Simulation summary

r2SCAN ΔSCF on r2SCAN+rVV10 geometries run on hydroxylated (1̄11) face of monoclinic-phase HfO₂ bearing 2.3 terminal and 2.3 bridging OH groups per square nanometer, surface Hf atom (bonded to 6 O, and to O of the adsorbate; 1.8 Å below the adsorbate-free surface's top heavy atom) beside intact adsorbed MeOH, areal coverage of 0.76 per square nanometer (remark: its lab check passed, but had no case like this; its calibration, in a metal, may not carry over; less sure for a transition metal in a compound) finished: E_B(Hf 4f7/2) (adsorbate-free surface E_vac = 0, calibrated to one experimental line) = 21.50 eV